* Ge2SbScSe5, Sn dopant on a Sb site in a sheet, 1 in 4: PBE (remark: doubtful) work function 6.3 eV
* Bi2Te3 (R-3m): PBE+D3(BJ) (remark: doubtful: the gap is so narrow that the bands may be inverted) harmonic mean of the directional hole effective masses 0.065 m0; vs experimental value: hole mass = 0.2 m_e (300 K)
* Cl2F2MnZn (Cmmm), (100) slab, 13.6 Å film: PBEsol+U (remark: doubtful: it includes the strain energy of another functional's geometry) γ_surf 0.3 J/m2
* ordered CuIn0.5Ga0.5O2 (P-6m2), neutral interstitial O, 48-atom cell: r2SCAN+rVV10 total spin moment m_s of the cell 2 μB, max. atomic spin moment m_s 0.453 μB
* carborundum (P3m1): PBEsol calculated width of the largest electronic gap close to E_F 1.637 eV, calculated electronic gap between occupied and empty levels 1.637 eV; vs experimental value: SiC (6H, P63mc): band gap = 3.0 eV (300 K)
* Al4As3F3 (Cm), (010) slab, 4.0 Å film: HSE06@PBE calculated E_g (direct) 3.279 eV
* columbium (Im-3m), vanadium substitutional, 1 in 32: r²SCAN cell parameter a 3.294 Å, average distance from the impurity site to the 8 nearest atoms 2.809 Å, atomic volume change ΔΩ/Ω_0 -0.761 %
* Cd2MgSeTe2 (P3m1), neutral vacant Te site (next to 4 Cd), 24-atom cell, from the pure elements: PBE formation energy E_f 2.4 eV
* LaNbPb2S6 (Pmm2): PBE (remark: doubtful: the gap is so narrow that the bands may be inverted) harmonic mean of the directional hole effective masses 0.874 m0
* Co2NiPtSi8 (P2/m): PBE density of states within about 0.4 eV of the Fermi energy 0.212 states/eV per atom, ΔH_mix relative to CoNiSi4 (R-3m) and CoPtSi4 (R-3m) 9.225 meV atom⁻¹
* CuOSY (R3m), (11-20) slab, 5.7 Å film: WC electron affinity (EA) 2.4 eV
* Al4Cu (C2/m), (001) slab, 17.8 Å film: r²SCAN work function 4.3 eV
* ordered Si0.5Ge0.5 (Iba2), (100) slab, 6.8 Å film, hydrogen-capped: r²SCAN slab thickness between the outermost non-H nuclei 4.558 Å, shortest distance between non-H atoms 2.347 Å
* BiSb3Se2Te4 (Cm), freestanding sheet, 1 layer: PBE+D3(BJ) mean NN distance 2.975 Å, geometric thickness (center to center of the outermost atoms) 7.150 Å, cell parameter a 4.181 Å, cell parameter along the b axis 7.251 Å
* MnP-type zirconium monotelluride (Pnma), (010) slab, 7.5 Å film: PBEsol mean NN distance 2.802 Å, z_max − z_min of the slab's atomic positions 6.138 Å, shortest interatomic distance 2.768 Å
* ZrPtSi2 (Pmn21), (100) surface, 4.1 Å film: PBEsol density of states within about 0.2 eV of the Fermi energy 0.477 states/eV per atom